Simulation summary

crystal  symmetry  method  bulk elastic modulus [GPa]
Dy5Au2Sb  I4/mcm  r²SCAN  71